Calculated properties

Formula; Space group; Theory; Result
monoclinic Al9 Ca1 Fe3; C2/m; r2SCAN, with independent particles; "film's extinction coefficient k at 193 nm 2.50; film's refractive index n at 193 nm 0.96; thickness for an optical density of 3 at 193 nm 45 nm"
B2 indium(II) telluride; -; r2SCAN, with independent particles; "film's extinction coefficient k at 193 nm 2.11; film's refractive index n at 193 nm 0.98"
tetragonal Fe1 Ta8; I4/mmm; r2SCAN, with independent particles; "film's extinction coefficient k at 193 nm 3.15; film's refractive index n at 193 nm 1.65; thickness for an optical density of 3 at 193 nm 34 nm"
orthorhombic Mo2 Nb2 Ta1; Cmcm; r2SCAN, with independent particles; "film's extinction coefficient k at 193 nm 3.06; film's refractive index n at 193 nm 0.99; thickness for an optical density of 3 at 193 nm 36 nm"